{"compound": "tetragonal LaCuOTe", "space_group": "P4/nmm", "method": "DFT (r2SCAN)", "remark": "has imaginary modes", "largest imaginary phonon frequency [cm⁻¹]": -24, "frequency of the highest phonon mode [cm⁻¹]": 511, "highest zone-center longitudinal optical phonon frequency [cm⁻¹]": 511}
{"compound": "cubic Cr2GeS4", "space_group": "Fd-3m", "method": "DFT (r2SCAN)", "remark": "has imaginary modes", "largest imaginary phonon frequency [cm⁻¹]": -57, "frequency of the highest phonon mode [cm⁻¹]": 312}
{"compound": "orthorhombic Cs2TlCl5", "space_group": "Pnma", "method": "r2SCAN+rVV10", "remark": "has imaginary modes", "largest imaginary phonon frequency [cm⁻¹]": -13, "frequency of the highest phonon mode [cm⁻¹]": 279, "highest zone-center longitudinal optical phonon frequency [cm⁻¹]": 279}
{"compound": "rhombohedral ZrSb(PO4)3", "space_group": "R3c", "method": "DFT (r2SCAN)", "remark": "has imaginary modes", "largest imaginary phonon frequency [cm⁻¹]": -44, "frequency of the highest phonon mode [cm⁻¹]": 1292}
{"compound": "monoclinic CrB2O4", "space_group": "C2/c", "method": "r2SCAN+U", "remark": "has imaginary modes", "largest imaginary phonon frequency [cm⁻¹]": -159, "frequency of the highest phonon mode [cm⁻¹]": 1236, "highest zone-center longitudinal optical phonon frequency [cm⁻¹]": 1230}
{"compound": "SnF3", "space_group": "Fm-3m", "method": "DFT (r2SCAN)", "remark": "has imaginary modes", "largest imaginary phonon frequency [cm⁻¹]": -56, "frequency of the highest phonon mode [cm⁻¹]": 593, "highest zone-center longitudinal optical phonon frequency [cm⁻¹]": 583}
{"compound": "tetragonal AgBiMo4O14", "space_group": "I4", "method": "DFT (r2SCAN)", "remark": "has imaginary modes", "largest imaginary phonon frequency [cm⁻¹]": -21, "frequency of the highest phonon mode [cm⁻¹]": 988, "highest zone-center longitudinal optical phonon frequency [cm⁻¹]": 988}
{"compound": "Bi2Ga4O9", "space_group": "Pbam", "method": "DFT (r2SCAN)", "remark": "has imaginary modes", "largest imaginary phonon frequency [cm⁻¹]": -39, "frequency of the highest phonon mode [cm⁻¹]": 877, "highest zone-center longitudinal optical phonon frequency [cm⁻¹]": 877}
{"compound": "BaFe4Sb12", "space_group": "Im-3", "method": "DFT (r2SCAN)", "remark": "has imaginary modes", "largest imaginary phonon frequency [cm⁻¹]": -31, "frequency of the highest phonon mode [cm⁻¹]": 253}
{"compound": "monoclinic YAgSn2Se4", "space_group": "P2/m", "method": "r2SCAN+rVV10", "remark": "has imaginary modes", "largest imaginary phonon frequency [cm⁻¹]": -12, "frequency of the highest phonon mode [cm⁻¹]": 206, "highest zone-center longitudinal optical phonon frequency [cm⁻¹]": 201}
{"compound": "hexagonal Ni2Ge", "space_group": "P6_3/mmc", "method": "DFT (r2SCAN)", "remark": "has imaginary modes", "largest imaginary phonon frequency [cm⁻¹]": -39, "frequency of the highest phonon mode [cm⁻¹]": 312}
{"compound": "orthorhombic Hf2N2Te", "space_group": "Immm", "method": "DFT (r2SCAN)", "remark": "has imaginary modes", "largest imaginary phonon frequency [cm⁻¹]": -30, "frequency of the highest phonon mode [cm⁻¹]": 775, "highest zone-center longitudinal optical phonon frequency [cm⁻¹]": 687}
{"compound": "tetragonal Rb4Cd3Cl10", "space_group": "I4/mmm", "method": "r2SCAN+rVV10", "remark": "has imaginary modes", "largest imaginary phonon frequency [cm⁻¹]": -41, "frequency of the highest phonon mode [cm⁻¹]": 311, "highest zone-center longitudinal optical phonon frequency [cm⁻¹]": 292}
{"compound": "TiNbN2", "space_group": "P4/mmm", "method": "DFT (r2SCAN)", "remark": "has imaginary modes", "largest imaginary phonon frequency [cm⁻¹]": -160, "frequency of the highest phonon mode [cm⁻¹]": 623}
{"compound": "trigonal La3Zn3SbSi2O14", "space_group": "P321", "method": "DFT (r2SCAN)", "remark": "has imaginary modes", "largest imaginary phonon frequency [cm⁻¹]": -47, "frequency of the highest phonon mode [cm⁻¹]": 987, "highest zone-center longitudinal optical phonon frequency [cm⁻¹]": 985}
{"compound": "orthorhombic TlMnZrF7", "space_group": "Cmcm", "method": "r2SCAN+U", "remark": "has imaginary modes", "largest imaginary phonon frequency [cm⁻¹]": -21, "frequency of the highest phonon mode [cm⁻¹]": 585}